At the G0W0@ωB97X-D3(BJ)//ωB97X-D3(BJ) level, gaseous RhCp(CO)(CNMe) (name: carbonyl(cyclopentadienyl)(methyl isocyanide)rhodium) (remark: not checked against measurements) shows a binding energy of occupied level 7 counted down from the HOMO, degenerate levels counted once of 12.7 eV, a binding energy of occupied level 8 counted down from the HOMO, degenerate levels counted once of 12.8 eV, a binding energy of occupied level 9 counted down from the HOMO, degenerate levels counted once of 13.3 eV, a binding energy of occupied level 10 counted down from the HOMO, degenerate levels counted once of 13.8 eV, a binding energy of occupied level 11 counted down from the HOMO, degenerate levels counted once of 14.6 eV and a binding energy of occupied level 12 counted down from the HOMO, degenerate levels counted once of 14.8 eV.
According to G0W0@ωB97X-D3(BJ)//ωB97X-D3(BJ), gaseous LuOF (name: fluorooxolutetium) (remark: not checked against measurements) has a binding energy of occupied level 7 counted down from the HOMO, degenerate levels counted once of 24.4 eV, a binding energy of occupied level 8 counted down from the HOMO, degenerate levels counted once of 33.1 eV and a binding energy of occupied level 9 counted down from the HOMO, degenerate levels counted once of 36.2 eV.
At the G0W0@ωB97X-D3(BJ)//ωB97X-D3(BJ) level, gaseous Ru(cod) (name: (1,5-cyclooctadiene)ruthenium) (remark: not checked against measurements) shows a binding energy of occupied level 7 counted down from the HOMO, degenerate levels counted once of 11.1 eV, a binding energy of occupied level 8 counted down from the HOMO, degenerate levels counted once of 11.9 eV, a binding energy of occupied level 9 counted down from the HOMO, degenerate levels counted once of 12.0 eV, a binding energy of occupied level 10 counted down from the HOMO, degenerate levels counted once of 12.3 eV, a binding energy of occupied level 11 counted down from the HOMO, degenerate levels counted once of 13.3 eV and a binding energy of occupied level 12 counted down from the HOMO, degenerate levels counted once of 14.2 eV.
According to G0W0@ωB97X-D3(BJ)//ωB97X-D3(BJ), gaseous SiMe2(OEt)2 (name: diethoxydimethylsilane) has a binding energy of occupied level 7 counted down from the HOMO, degenerate levels counted once of 13.4 eV, a binding energy of occupied level 8 counted down from the HOMO, degenerate levels counted once of 13.8 eV, a binding energy of occupied level 9 counted down from the HOMO, degenerate levels counted once of 14.2 eV, a binding energy of occupied level 10 counted down from the HOMO, degenerate levels counted once of 14.5 eV, a binding energy of occupied level 11 counted down from the HOMO, degenerate levels counted once of 14.8 eV and a binding energy of occupied level 12 counted down from the HOMO, degenerate levels counted once of 15.9 eV.
At the G0W0@ωB97X-D3(BJ)//ωB97X-D3(BJ) level, gaseous Rh(thd)(CO)2 (name: dicarbonyl(2,2,6,6-tetramethyl-3,5-heptanedionato)rhodium) (remark: not checked against measurements) shows a binding energy of occupied level 7 counted down from the HOMO, degenerate levels counted once of 11.2 eV, a binding energy of occupied level 8 counted down from the HOMO, degenerate levels counted once of 11.9 eV, a binding energy of occupied level 9 counted down from the HOMO, degenerate levels counted once of 12.7 eV, a binding energy of occupied level 10 counted down from the HOMO, degenerate levels counted once of 13.0 eV, a binding energy of occupied level 11 counted down from the HOMO, degenerate levels counted once of 13.0 eV and a binding energy of occupied level 12 counted down from the HOMO, degenerate levels counted once of 13.2 eV.
At the G0W0@ωB97X-D3(BJ)//ωB97X-D3(BJ) level, gaseous CF3CF=CHF (name: (Z)-1,2,3,3,3-pentafluoropropene) shows a binding energy of occupied level 7 counted down from the HOMO, degenerate levels counted once of 17.4 eV, a binding energy of occupied level 8 counted down from the HOMO, degenerate levels counted once of 17.9 eV, a binding energy of occupied level 9 counted down from the HOMO, degenerate levels counted once of 18.6 eV and a binding energy of occupied level 10 counted down from the HOMO, degenerate levels counted once of 19.5 eV.
At the G0W0@ωB97X-D3(BJ)//ωB97X-D3(BJ) level, gaseous Ti(vinyl)(NMe2)3 (name: tris(dimethylamido)(vinyl)titanium) (remark: not checked against measurements) shows a binding energy of occupied level 7 counted down from the HOMO, degenerate levels counted once of 13.0 eV, a binding energy of occupied level 8 counted down from the HOMO, degenerate levels counted once of 13.8 eV, a binding energy of occupied level 9 counted down from the HOMO, degenerate levels counted once of 14.5 eV, a binding energy of occupied level 10 counted down from the HOMO, degenerate levels counted once of 14.9 eV, a binding energy of occupied level 11 counted down from the HOMO, degenerate levels counted once of 15.2 eV and a binding energy of occupied level 12 counted down from the HOMO, degenerate levels counted once of 15.5 eV.
According to G0W0@ωB97X-D3(BJ)//ωB97X-D3(BJ), gaseous Sr(O2CH) (name: (formato)strontium) (remark: not checked against measurements) has a binding energy of occupied level 7 counted down from the HOMO, degenerate levels counted once of 19.7 eV, a binding energy of occupied level 8 counted down from the HOMO, degenerate levels counted once of 30.0 eV and a binding energy of occupied level 9 counted down from the HOMO, degenerate levels counted once of 32.9 eV.
At the G0W0@ωB97X-D3(BJ)//ωB97X-D3(BJ) level, gaseous Ir(MeCp)(C2H4) (name: (ethylene)(methylcyclopentadienyl)iridium) (remark: not checked against measurements) shows a binding energy of occupied level 7 counted down from the HOMO, degenerate levels counted once of 12.8 eV, a binding energy of occupied level 8 counted down from the HOMO, degenerate levels counted once of 13.2 eV, a binding energy of occupied level 9 counted down from the HOMO, degenerate levels counted once of 13.2 eV, a binding energy of occupied level 10 counted down from the HOMO, degenerate levels counted once of 13.8 eV, a binding energy of occupied level 11 counted down from the HOMO, degenerate levels counted once of 14.4 eV and a binding energy of occupied level 12 counted down from the HOMO, degenerate levels counted once of 14.8 eV.
At the G0W0@ωB97X-D3(BJ)//ωB97X-D3(BJ) level, gaseous YCl3 (name: yttrium trichloride) (remark: not checked against measurements) shows a binding energy of occupied level 7 counted down from the HOMO, degenerate levels counted once of 34.3 eV.
At the G0W0@ωB97X-D3(BJ)//ωB97X-D3(BJ) level, gaseous MoH2F2 (name: difluorodihydridomolybdenum) (remark: not checked against measurements; a ground state's spin is unsure) shows a binding energy of occupied level 7 counted down from the HOMO, degenerate levels counted once of 15.2 eV, a binding energy of occupied level 8 counted down from the HOMO, degenerate levels counted once of 15.6 eV, a binding energy of occupied level 9 counted down from the HOMO, degenerate levels counted once of 16.3 eV, a binding energy of occupied level 10 counted down from the HOMO, degenerate levels counted once of 16.6 eV, a binding energy of occupied level 11 counted down from the HOMO, degenerate levels counted once of 36.1 eV and a binding energy of occupied level 12 counted down from the HOMO, degenerate levels counted once of 36.6 eV.
According to G0W0@ωB97X-D3(BJ)//ωB97X-D3(BJ), gaseous Mn(NH2)(CO)3 (name: amidotricarbonylmanganese) (remark: not checked against measurements) has a binding energy of occupied level 7 counted down from the HOMO, degenerate levels counted once of 15.6 eV, a binding energy of occupied level 8 counted down from the HOMO, degenerate levels counted once of 16.0 eV, a binding energy of occupied level 9 counted down from the HOMO, degenerate levels counted once of 16.2 eV, a binding energy of occupied level 10 counted down from the HOMO, degenerate levels counted once of 16.6 eV, a binding energy of occupied level 11 counted down from the HOMO, degenerate levels counted once of 18.8 eV and a binding energy of occupied level 12 counted down from the HOMO, degenerate levels counted once of 19.4 eV.
At the G0W0@ωB97X-D3(BJ)//ωB97X-D3(BJ) level, gaseous TaCl5(NCMe) (name: (acetonitrile)pentachlorotantalum) (remark: not checked against measurements) shows a binding energy of occupied level 7 counted down from the HOMO, degenerate levels counted once of 13.5 eV, a binding energy of occupied level 8 counted down from the HOMO, degenerate levels counted once of 14.0 eV, a binding energy of occupied level 9 counted down from the HOMO, degenerate levels counted once of 14.5 eV, a binding energy of occupied level 10 counted down from the HOMO, degenerate levels counted once of 17.0 eV, a binding energy of occupied level 11 counted down from the HOMO, degenerate levels counted once of 17.5 eV and a binding energy of occupied level 12 counted down from the HOMO, degenerate levels counted once of 18.9 eV.
At the G0W0@ωB97X-D3(BJ)//ωB97X-D3(BJ) level, gaseous Ta(OEt)2 (name: diethoxotantalum) (remark: not checked against measurements; a ground state's spin is unsure) shows a binding energy of occupied level 7 counted down from the HOMO, degenerate levels counted once of 13.5 eV, a binding energy of occupied level 8 counted down from the HOMO, degenerate levels counted once of 13.8 eV, a binding energy of occupied level 9 counted down from the HOMO, degenerate levels counted once of 14.4 eV, a binding energy of occupied level 10 counted down from the HOMO, degenerate levels counted once of 14.7 eV, a binding energy of occupied level 11 counted down from the HOMO, degenerate levels counted once of 15.6 eV and a binding energy of occupied level 12 counted down from the HOMO, degenerate levels counted once of 16.3 eV.
At the G0W0@ωB97X-D3(BJ)//ωB97X-D3(BJ) level, gaseous CoCp(PH3) (name: (cyclopentadienyl)(phosphine)cobalt) (remark: not checked against measurements) shows a binding energy of occupied level 7 counted down from the HOMO, degenerate levels counted once of 8.2 eV, a binding energy of occupied level 8 counted down from the HOMO, degenerate levels counted once of 8.4 eV, a binding energy of occupied level 9 counted down from the HOMO, degenerate levels counted once of 8.4 eV, a binding energy of occupied level 10 counted down from the HOMO, degenerate levels counted once of 8.5 eV, a binding energy of occupied level 11 counted down from the HOMO, degenerate levels counted once of 9.5 eV and a binding energy of occupied level 12 counted down from the HOMO, degenerate levels counted once of 9.8 eV.
At the G0W0@ωB97X-D3(BJ)//ωB97X-D3(BJ) level, gaseous InMeI (name: iodo(methyl)indium) (remark: not checked against measurements) shows a binding energy of occupied level 7 counted down from the HOMO, degenerate levels counted once of 13.3 eV, a binding energy of occupied level 8 counted down from the HOMO, degenerate levels counted once of 14.4 eV, a binding energy of occupied level 9 counted down from the HOMO, degenerate levels counted once of 20.3 eV, a binding energy of occupied level 10 counted down from the HOMO, degenerate levels counted once of 22.1 eV and a binding energy of occupied level 11 counted down from the HOMO, degenerate levels counted once of 24.8 eV.
According to G0W0@ωB97X-D3(BJ)//ωB97X-D3(BJ), gaseous Si(iPr)4 (name: tetraisopropylsilane) has a binding energy of occupied level 7 counted down from the HOMO, degenerate levels counted once of 13.8 eV, a binding energy of occupied level 8 counted down from the HOMO, degenerate levels counted once of 14.1 eV, a binding energy of occupied level 9 counted down from the HOMO, degenerate levels counted once of 14.6 eV, a binding energy of occupied level 10 counted down from the HOMO, degenerate levels counted once of 15.2 eV, a binding energy of occupied level 11 counted down from the HOMO, degenerate levels counted once of 15.6 eV and a binding energy of occupied level 12 counted down from the HOMO, degenerate levels counted once of 15.8 eV.
According to G0W0@ωB97X-D3(BJ)//ωB97X-D3(BJ), gaseous InMe(nBu) (name: butyl(methyl)indium) (remark: not checked against measurements) has a binding energy of occupied level 7 counted down from the HOMO, degenerate levels counted once of 13.1 eV, a binding energy of occupied level 8 counted down from the HOMO, degenerate levels counted once of 13.5 eV, a binding energy of occupied level 9 counted down from the HOMO, degenerate levels counted once of 13.7 eV, a binding energy of occupied level 10 counted down from the HOMO, degenerate levels counted once of 14.5 eV, a binding energy of occupied level 11 counted down from the HOMO, degenerate levels counted once of 15.6 eV and a binding energy of occupied level 12 counted down from the HOMO, degenerate levels counted once of 15.8 eV.
According to G0W0@ωB97X-D3(BJ)//ωB97X-D3(BJ), gaseous GeMe2I (name: iododimethylgermanium) (remark: not checked against measurements) has a binding energy of occupied level 7 counted down from the HOMO, degenerate levels counted once of 11.2 eV, a binding energy of occupied level 8 counted down from the HOMO, degenerate levels counted once of 11.5 eV, a binding energy of occupied level 9 counted down from the HOMO, degenerate levels counted once of 14.4 eV, a binding energy of occupied level 10 counted down from the HOMO, degenerate levels counted once of 14.8 eV, a binding energy of occupied level 11 counted down from the HOMO, degenerate levels counted once of 15.7 eV and a binding energy of occupied level 12 counted down from the HOMO, degenerate levels counted once of 16.4 eV.
At the G0W0@ωB97X-D3(BJ)//ωB97X-D3(BJ) level, gaseous MoCl2Br (name: bromodichloromolybdenum) (remark: not checked against measurements) shows a binding energy of occupied level 7 counted down from the HOMO, degenerate levels counted once of 12.9 eV, a binding energy of occupied level 8 counted down from the HOMO, degenerate levels counted once of 13.1 eV, a binding energy of occupied level 9 counted down from the HOMO, degenerate levels counted once of 13.2 eV, a binding energy of occupied level 10 counted down from the HOMO, degenerate levels counted once of 13.4 eV, a binding energy of occupied level 11 counted down from the HOMO, degenerate levels counted once of 13.5 eV and a binding energy of occupied level 12 counted down from the HOMO, degenerate levels counted once of 13.8 eV.
At the G0W0@ωB97X-D3(BJ)//ωB97X-D3(BJ) level, gaseous MoOCl2 (name: dichlorooxomolybdenum) (remark: not checked against measurements) shows a binding energy of occupied level 7 counted down from the HOMO, degenerate levels counted once of 13.2 eV, a binding energy of occupied level 8 counted down from the HOMO, degenerate levels counted once of 13.8 eV, a binding energy of occupied level 9 counted down from the HOMO, degenerate levels counted once of 14.1 eV, a binding energy of occupied level 10 counted down from the HOMO, degenerate levels counted once of 14.6 eV, a binding energy of occupied level 11 counted down from the HOMO, degenerate levels counted once of 14.9 eV and a binding energy of occupied level 12 counted down from the HOMO, degenerate levels counted once of 15.0 eV.
At the G0W0@ωB97X-D3(BJ)//ωB97X-D3(BJ) level, gaseous CHF2OCH3 (name: difluoromethyl methyl ether) shows a binding energy of occupied level 7 counted down from the HOMO, degenerate levels counted once of 16.3 eV, a binding energy of occupied level 8 counted down from the HOMO, degenerate levels counted once of 16.7 eV, a binding energy of occupied level 9 counted down from the HOMO, degenerate levels counted once of 19.0 eV, a binding energy of occupied level 10 counted down from the HOMO, degenerate levels counted once of 19.3 eV and a binding energy of occupied level 11 counted down from the HOMO, degenerate levels counted once of 19.7 eV.
At the G0W0@ωB97X-D3(BJ)//ωB97X-D3(BJ) level, gaseous Si(GeH3)(OMe)3 (name: (germyl)trimethoxysilane) shows a binding energy of occupied level 7 counted down from the HOMO, degenerate levels counted once of 12.7 eV, a binding energy of occupied level 8 counted down from the HOMO, degenerate levels counted once of 15.3 eV, a binding energy of occupied level 9 counted down from the HOMO, degenerate levels counted once of 15.7 eV, a binding energy of occupied level 10 counted down from the HOMO, degenerate levels counted once of 15.9 eV, a binding energy of occupied level 11 counted down from the HOMO, degenerate levels counted once of 16.6 eV and a binding energy of occupied level 12 counted down from the HOMO, degenerate levels counted once of 17.7 eV.
At the G0W0@ωB97X-D3(BJ)//ωB97X-D3(BJ) level, gaseous CHF2CHF (name: 1,2,2-trifluoroethyl radical) (remark: not checked against measurements) shows a binding energy of occupied level 7 counted down from the HOMO, degenerate levels counted once of 16.7 eV, a binding energy of occupied level 8 counted down from the HOMO, degenerate levels counted once of 17.7 eV, a binding energy of occupied level 9 counted down from the HOMO, degenerate levels counted once of 18.3 eV, a binding energy of occupied level 10 counted down from the HOMO, degenerate levels counted once of 19.2 eV, a binding energy of occupied level 11 counted down from the HOMO, degenerate levels counted once of 19.4 eV and a binding energy of occupied level 12 counted down from the HOMO, degenerate levels counted once of 19.9 eV.